optB88-vdW predicts that Lu3ScS4F4 in #107 (remark: doubtful: it includes the strain energy of another functional's geometry) has an enthalpy of mixing ΔH_mix from the P4/nmm end members ScSF and LuSF of 7.839 meV atom⁻¹.